When the neutral point defect C_i in B2Cr5Ge [I4/mcm] (supercell size: 32 atoms, reference: pure elements) is calculated with DFT-PBEsol, the defect formation energy is 1.71 eV.
When the neutral point defect V_Sc (site 1 of 2) in ordered YSc0.75In0.25N2 [P2/m] (supercell size: 32 atoms, reference: pure elements) is calculated with r2SCAN+D3(BJ), the defect formation energy is 10.56 eV.
When the neutral point defect H_i in ordered In0.625Ga0.375Te [I4/mmm] (supercell size: 32 atoms, reference: pure elements) is calculated with DFT-r2SCAN, the defect formation energy is 0.35 eV.
We ran DFT-PBEsol on the neutral point defect V_O (3-fold site) in La2O6PdSc [C2/m] (supercell size: 30 atoms, reference: pure elements) and found that its defect formation energy is 2.42 eV.
When the neutral point defect V_In (site 6 of 7) in As3In7Sb4 [Cm] (supercell size: 42 atoms, reference: pure elements) is calculated with SCAN+rVV10 (remark: doubtful: it includes the strain energy of another functional's geometry), the defect formation energy is 2.30 eV.
We ran MACE-MPA-0 (machine-learned potential) on a neutral Ge vacancy (10-fold site) in PdNi2Ge4 [R-3m] (28-atom cell, from the pure elements) and found that its defect formation energy is 1.04 eV.
When a neutral N vacancy (site 3 of 3) in TaW4N5 [P-6m2] (40-atom cell, from the pure elements) is calculated with DFT-PBEsol (remark: doubtful), the defect formation energy is 0.09 eV.
We ran r2SCAN+SOC on the neutral point defect B_i in BCaPt3 [P-31m] (supercell size: 30 atoms, reference: pure elements) (remark: doubtful: it includes the strain energy of another functional's geometry) and found that its defect formation energy is 0.36 eV.
When the neutral point defect V_Fe (next to 2 Co, 6 Fe and 4 Ni) in Co3Fe4Ni3 [Pm] (supercell size: 40 atoms, reference: pure elements) is calculated with SevenNet-l3i5 (machine-learned potential), the defect formation energy is 0.94 eV.
We ran DFT-PBEsol on the neutral point defect V_Ir (4-fold site) in Ge6Ir7Y4 [Im-3m] (supercell size: 34 atoms, reference: pure elements) and found that its defect formation energy is 1.61 eV.
When the neutral point defect Ti_Nb (4-fold site) in Nb2O8TiZn [P2] (supercell size: 24 atoms, reference: pure elements) is calculated with DFT-HSE06 (remark: doubtful: it includes the strain energy of another functional's geometry), the defect formation energy is 2.04 eV.
We ran DFT-HSE06 on a neutral Zn vacancy in Cd3ZnSTe3 [Amm2] (32-atom cell, from the pure elements) (remark: doubtful: it includes the strain energy of another functional's geometry) and found that its defect formation energy is 2.69 eV.
We ran DFT-PBEsol on the neutral point defect V_Ta in CaGeTa [P4/nmm] (supercell size: 24 atoms, reference: pure elements) and found that its defect formation energy is 2.76 eV.
When the neutral point defect V_W (site 2 of 2) in Pt11W3 [Pm] (28-atom simulation cell, Pt-rich chemical potentials) is calculated with DFT-PBEsol, the defect formation energy is 1.10 eV.
When the neutral point defect In_Si in Ca5InSi2 [Fmmm] (supercell size: 32 atoms, reference: pure elements) is calculated with PET-OMat-S (machine-learned potential), the defect formation energy is 0.64 eV.
When the neutral point defect V_In (site 1 of 2) in ordered Sc0.5In0.5N [Pmmm] (supercell size: 24 atoms, reference: pure elements) is calculated with DFT-r2SCAN, the defect formation energy is 5.05 eV.
When the neutral point defect V_Pd (site 2 of 5) in AgPd14Sc [P4/mmm] (supercell size: 32 atoms, reference: pure elements) is calculated with r2SCAN+D3(BJ), the defect formation energy is 1.21 eV.
We ran DFT-PBEsol on the neutral point defect V_S in a sheet of FGaS (supercell size: 48 atoms, reference: pure elements) and found that its defect formation energy is 3.14 eV.
When the neutral point defect Bi_Zr (site 1 of 2) in Bi2Ni4Sb2Zr3 [Fmm2] (supercell size: 33 atoms, reference: pure elements) is calculated with PET-OMat-S (machine-learned potential), the defect formation energy is 2.84 eV.
When the neutral point defect Pt_Si in PbPt5Si [P4/mmm] (supercell size: 28 atoms, reference: pure elements) is calculated with DFT (LDA) (remark: doubtful: it includes the strain energy of another functional's geometry), the defect formation energy is 3.95 eV.
When the neutral point defect H_i in Ca2Mg5Y [I4/mmm] (supercell size: 32 atoms, reference: pure elements) is calculated with SG4 (remark: doubtful: it includes the strain energy of another functional's geometry), the defect formation energy is -0.47 eV.
We ran SevenNet-0 (machine-learned potential) on the neutral point defect Al_Ga in Al2Fe5Ga [I4/mmm] (supercell size: 32 atoms, reference: pure elements) and found that its defect formation energy is -0.47 eV.
When a neutral vanadium antisite on the ruthenium site (site 1 of 3) in Ir3Ru3V2 [Pm] (supercell size: 32 atoms, reference: pure elements) is calculated with DFT-PBEsol, the defect formation energy is -0.47 eV.
We ran DFT-HSE06 on the neutral point defect Mg_In in Ca3In2Mg3 [P-62m] (supercell size: 24 atoms, reference: pure elements) (remark: doubtful: it includes the strain energy of another functional's geometry) and found that its defect formation energy is 0.95 eV.